First-principles data

* the gas-phase dissociative ionization e⁻ + GeEtCl2 → GeCl2 + C2H5⁺ + 2 e⁻: CCSD(T)//ωB97X-D3(BJ) (remark: not checked against measurements) thermochemical threshold at 0 K 9.27 eV